At the DFT-r2SCAN level, an O atom (bonded to 3 In; 3.78 Å from the defect) at interstitial H (charge -1; as H on metal; nearest metals Ga at 1.6 Å, In at 2.8 Å, In at 3.1 Å, In at 3.3 Å and Ga at 3.3 Å) in amorphous In-Ga-Zn oxide (In:Ga:Zn = 4:1:1) (remark: not checked against measurements; a learned potential made the glass; usually not the lowest form at this charge; without the cell's charged background, about 0.2 eV higher per unit of positive charge; with the core hole its sign may differ) shows an initial-state ΔBE(O 1s) vs. the O mean in the defect-free film of -0.66 eV and an initial-state chemical shift of the O 1s XPS binding energy from the same atom's defect-free value of -0.09 eV.